Calculated properties

HSE06 on r²SCAN geometries predicts that an O atom (neighbours Zn at 1.97 Å (which has 4 O), Zn at 2.03 Å (4 O), Zn at 2.04 Å (4 O), Zn at 2.14 Å (4 O); H at 2.28 Å; 2.28 Å from the defect) with the most spin in its sphere at interstitial H (charge 0; as H on metal; nearest metals Zn at 1.7 Å, Zn at 1.8 Å, Zn at 1.9 Å, Zn at 2.8 Å and Zn at 3.5 Å) in amorphous Ga-Zn oxide (Ga:Zn = 1:2) (remark: a learned potential made the glass; the structure isn't a minimum in HSE06; this form is never the stable one in HSE06) has a s-like net spin within the atom's PAW radius of 0.008 electrons and a n_p↑ − n_p↓ within the atomic PAW sphere of 0.217 electrons.
r²SCAN-D4//ωB97X-D3(BJ) predicts that the gas-phase dissociative electron attachment e⁻ + GeF4(NHMe2) → GeF4⁻ + HNMe2 (remark: not checked against measurements) has an E_th (thermochemical, 0 K) of -0.52 eV.